DFT results

## ZrSi2 in Cmcm, (001) surface, axes: 3.7 × 14.8 × 3.7 Å
RPBE//rev-vdW-DF2 results
remark: not checked against measurements
work function φ: 4.2 eV
expt.: ZrSi2 (Cmcm): work function 3.95 eV

## gas-phase dissociative ionization e⁻ + SbPhCl2 → SbPhCl⁺ + Cl + 2 e⁻
ωB97M-V//ωB97X-D3(BJ) results
remark: not checked against measurements
0 K thermochemical limit for the reaction: 10.81 eV

## germanium, V_{Ge}-V_{Ge} associate, at the measured lattice, charge -3, spin 1/2, about C1 symmetry, nucleus: Ge with 3 Ge at 2.48 to 2.52 Å, 3.29 Å from the atom with the most spin
DD-PBE0 on HSE06 geometries results
remark: probably depends on the cell's size; sensitive to the k-mesh; the isotropic part lacks core polarization
isotropic ⁷³Ge hyperfine constant: -61.8 MHz
⁷³Ge axial hyperfine parameter b (defined by A∥ = a + 2b): -3.04 MHz

## H₂S adsorbed on the bare (111) facet of Ni, coverage 1.20 per nm², reacted: split into S (on Ni) and 2 × H (on Ni), 2 S-H bonds opened
RPBE results
remark: the same calculation in r2SCAN+rVV10 missed its lab check; other products may be lower
reactive chemisorption energy, gas-phase reference (negative = exothermic): -2.25 eV